Computed values

r2SCAN+SOC run on MnTiF6 in Fm-3m finished: maximum site-projected spin moment = 4.616 Bohr magnetons, largest orbital moment magnitude on any atom = 0.001 Bohr magnetons
r2SCAN run on Ca2AuZn3 in R-3m finished: ab-plane electron-phonon resistivity at 300 K = 15.20 μΩ-cm, phonon-limited resistivity along the c axis at 300 K = 15.77 μΩ-cm, total EPC strength λ = 0.456, electron mean free path λ (300 K) = 8.081 nm
PBEsol run on GaAl2N2Sb in P21 finished: volume = 14.8 Å³ per atom
r2SCAN run on HfTiWSn in P4mm finished: calculated band gap = 0.00 eV
r2SCAN+rVV10 run on RuCuAl in Fmmm finished: DOS near EF (about ±0.2 eV) = 0.490 states/eV per atom
r2SCAN run on ZnIn3AsTe4 in P1, on the lattice of ZnIn3AsSe4 finished: lowest optical phonon frequency at Γ (imaginary shown as negative) = 57.19 cm⁻¹, average high-frequency dielectric constant = 10.24, zero-frequency electronic refractive index (directional average) = 3.200
r2SCAN run on V2Zn2C in R-3m finished: resistivity ρ at 300 K = 57.2 μΩ-cm
MACE-MPA-0 (machine-learned potential) run on Cu2In3 in P-3m1 finished: stiffness matrix element C11 = 65.94 GPa, stiffness matrix element C12 = 67.90 GPa, stiffness matrix element C13 = 50.10 GPa, stiffness matrix element C33 = 97.79 GPa, stiffness matrix element C44 = 13.37 GPa
r2SCAN run on AgAlO2 in P63/mmc, +2% biaxial strain in the (0001) plane, other dimensions held finished: nearest-neighbor distance averaged over all atoms = 1.985 Å, minimum first-shell coordination distance d_min of O = 1.941 Å, longest O–neighbour distance in the first coordination sphere = 2.119 Å
SCAN run on CdIn2SiO6 in R-3 finished: CBM effective mass = 0.23 mₑ
PBEsol run on In3GaAs3Sb in Pm finished: isotropic shear modulus μ (Hill approximation) = 26.07 GPa, E_Hill = 67.27 GPa, Poisson's ratio (Hill) = 0.290, Vickers hardness HV from an empirical formula = 3.936 GPa, polycrystalline longitudinal sound velocity = 3.979 km/s, vt (polycrystal) = 2.163 km/s
LDA run on ordered GaSb0.75P0.25 in P-43m, -4.5% uniaxial strain along [111] finished: calculated band gap = 0.00 eV